Simulation summary

HSE06 predicts that a P_S center (site 2 of 3) in strontium zinc sulfide (Sr2ZnS3) in Pnma, No. 62 (1 in 24) has a computed max. energy gap near EF of 1.468 eV, a computed gap between the highest occupied and lowest unoccupied levels of 1.186 eV, a net spin magnetisation per cell of 1 Bohr magnetons and a maximum local spin moment of 0.423 Bohr magnetons.
HSE12 predicts that the (11-20) surface of TiPd4Al3 in R-3m (8.7 Å film) (remark: doubtful: it includes the strain energy of another functional's geometry) has an E_surf of 1.46 J/m².
HSE06 predicts that a (100)-oriented surface of scandium silver telluride (ScAgTe2) in P-42_1m, No. 113 (13.4 Å film) has an electron affinity of 4.56 eV.
rMS-RPBEl gives a (110)-oriented surface of Sr-Zr-Pt compound SrZrPt2 in P4/mmm, No. 123 (12.0 Å film) a workfunction of 2.74 eV.
r2SCAN gives Nb substituting for Mo in A15 Mo3Pt in Pm-3n (1 in 24) a length of lattice vector a of 4.993 Å, a doped-site bond distance d_avg, averaged over the 14 nearest neighbours of 2.921 Å and a volumetric strain based on volume per atom of 0.513 %.
LDA gives a (110)-oriented surface of Ag2CdSiSe2Te2 in Fmm2, No. 42 (9.1 Å film) (remark: doubtful: it includes the strain energy of another functional's geometry) an E_surf of 0.51 J/m².
PBEsol predicts that Bi substituting for V in A15 V3Pt in Pm-3n (1 in 24) has an average DOS within approximately ±0.4 eV of the Fermi level of 1.157 states/eV per atom.
SOGGA predicts that a neutral V_Ta center in TaSi3C4 in Amm2, No. 38 (32-atom cell, from the pure elements) (remark: doubtful: it includes the strain energy of another functional's geometry) has a defect formation energy of 3.01 eV.
PBEsol predicts that the (100) surface of NpCuPO in P4/nmm (5.6 Å film) has a ⟨dNN⟩ of 2.214 Å, a vertical distance between the film's topmost and bottommost nuclei of 4.079 Å and a minimum distance between any two atoms of 2.133 Å.
r2SCAN+SOC predicts that the (11-20) surface of BaLaPd2Sb2 in P-3m1 (6.8 Å film) has a workfunction of 3.79 eV.
r2SCAN+D3(BJ) gives a neutral V_Ta center in zinc tantalum nitride (ZnTa2N4) in Fd-3m, No. 227 (28-atom cell, from the pure elements) a defect formation energy of 11.87 eV.
r2SCAN+rVV10 gives a neutral Mo_W center (site 1 of 2) in niobium tungsten molybdenum telluride (NbW2MoTe8) in P3m1, No. 156 (36-atom cell) a mean radial displacement of the defect's first coordination shell (positive outward) of -0.001 Å and a largest displacement magnitude among host-lattice atoms of 0.010 Å.
LDA predicts that a (100)-oriented surface of Ga4Al2AsSb5 in C2, No. 5 (12.8 Å film) has a computed band gap of 0.46 eV.
LDA predicts that GeSi7C7Sn in P3m1, No. 156 has an average DOS within approximately ±0.4 eV of the Fermi level of 0.130 states/eV per atom.
r2SCAN predicts that a (110)-oriented surface of Rh-Pd compound RhPd5 in P4/mmm, No. 123 (5.8 Å film) has a ⟨dNN⟩ of 2.690 Å, a vertical distance between the film's topmost and bottommost nuclei of 3.922 Å and a minimum distance between any two atoms of 2.627 Å.
PET-MAD-S 1.6 (machine-learned potential) predicts that Al5PSb2As2 in Cm, No. 8 has a polycrystalline longitudinal sound velocity of 5.394 km s⁻¹, a transverse acoustic velocity vT in polycrystalline form of 3.084 km s⁻¹ and a ΘD (elastic) of 349.6 K.
r2SCAN gives an Al_Cr center in hexagonal Cr2N (1 in 18) (remark: doubtful) a ΔE_sub of -0.30 eV.
r2SCAN predicts that a neutral Ti_Al center in Ti-Ni-Al compound TiNiAl2 in P4/mmm, No. 123 (32-atom cell) has a mean radial displacement of the defect's first coordination shell (positive outward) of 0.005 Å and a largest displacement magnitude among host-lattice atoms of 0.020 Å.
r2SCAN-L gives a (11-20)-oriented surface of CsBrF6 in R-3m, No. 166 (14.4 Å film) a computed band gap of 3.52 eV.
HSE06 gives the (100) surface of SrFeRhAs2 in I-4m2 (7.9 Å film) an average DOS within approximately ±0.2 eV of the Fermi level of 0.305 states/eV per atom, a spin polarisation near the Fermi level of 48.05 % and a maximum local spin moment of 3.041 Bohr magnetons.
PBEsol predicts that the Rh-Cu compound Rh4Cu in I4/m, No. 87 has a formation energy per atom of 0.05 eV/atom.
HSE06 gives a (101) slab of Sr-Ni-Ga compound SrNi2Ga2 (about 12 Å thick (on the ordered crystal's own axes), with Si for the outermost Ga) a workfunction of 4.24 eV.
LDA gives a neutral H_i center in Ti-Ru-Rh compound Ti2RuRh in Fm-3m, No. 225 (32-atom cell, from the pure elements) (remark: doubtful: it includes the strain energy of another functional's geometry) a defect formation energy of -0.22 eV.
rVV10 gives AsPN2F4 in Cm, No. 8 an electron effective mass of 0.87 m₀.